Simulation summary

At the LC-ωPBE-D3(BJ)/SMD//B3LYP-D4 level, the aqueous-phase process SiF₃(CH₂SiH₃) + H₃PO₄ → SiH₃(CH₃) + SiF₃(OP(O)(OH)₂) (undissociated molecules at 1 mol/L in pure water, no explicit solvent) (remark: checked against only a few measurements) shows a Gibbs energy of reaction at 25 °C of -52.1 kJ/mol.

According to ωB97M-V/C-PCM//B3LYP-D4, the reaction HF + Si(OH)₃(CF₃) → CHF₃ + SiF(OH)₃ in aqueous solution (undissociated molecules at 1 mol/L in pure water, no explicit solvent) (remark: checked against only a few measurements) has a Gibbs energy of reaction at 25 °C of -168.3 kJ/mol.

At the ωB97M-V/SMD//B3LYP-D4 level, the aqueous reaction HF + [SiF3(BH3)]⁻ → SiF4 + [BH4]⁻ (undissociated molecules at 1 mol/L in pure water, no explicit solvent) (remark: checked against only a few measurements; the continuum hydrates HF too weakly; continuum solvation is poor at so high a charge) shows a Gibbs energy of reaction at 25 °C of -61.2 kJ/mol and an electronic energy of reaction of -56.2 kJ/mol.

According to r2SCAN-D4/SMD//B3LYP-D4, the reaction HF + SiF(OH)(GeH₃)₂ → SiF₂(OH)(GeH₃) + GeH₄ in aqueous solution (undissociated molecules at 1 mol/L in pure water, no explicit solvent) (remark: checked against only a few measurements; the continuum hydrates HF too weakly) has a Gibbs energy of reaction at 25 °C of -140.6 kJ/mol.

According to ωB97M-V/C-PCM//B3LYP-D4, the aq. reaction forming TiF₃(OH) plus Ti(OH)₄ from HF plus Ti(OH)₃(OTiF₂(OH)) (undissociated molecules at 1 mol/L in pure water, no explicit solvent) (remark: checked against only a few measurements) has a Gibbs energy of reaction at 25 °C of -19.6 kJ/mol.

At the r2SCAN-D4/SMD//B3LYP-D4 level, the aqueous reaction Si(CH3)2(OSiH3)(CH=CH2) + H3PO4 → Si(CH3)2(CH=CH2)(OP(O)(OH)2) + SiH3(OH) (undissociated molecules at 1 mol/L in pure water, no explicit solvent) (remark: checked against only a few measurements) shows a Gibbs energy of reaction at 25 °C of 2.4 kJ/mol.

According to PBE0-D3(BJ)/SMD//B3LYP-D4, the aqueous reaction HF + H12Si6 (SMILES [SiH2]1[SiH2][SiH2][SiH2][SiH2][SiH2]1) → SiH2F(SiH2SiH2SiH2SiH2SiH3) (undissociated molecules at 1 mol/L in pure water, no explicit solvent) (remark: checked against only a few measurements; the continuum hydrates HF too weakly) has a Gibbs energy of reaction at 25 °C of -49.2 kJ/mol.

According to LC-ωPBE-D3(BJ)/SMD//B3LYP-D4, the aqueous reaction HCl + GeH(OH)(SiH3)2 → H2O + GeHCl(SiH3)2 (undissociated molecules at 1 mol/L in pure water, no explicit solvent) (remark: checked against only a few measurements) has a Gibbs energy of reaction at 25 °C of -56.6 kJ/mol.